* ThHf2O6 [P-31m], N substituting for O, 16.7% N: r²SCAN lattice constant a 5.494 Å, lattice constant c 4.961 Å, mean distance from the doped site to its 3 nearest neighbours 2.258 Å, change in volume per atom 2.163 %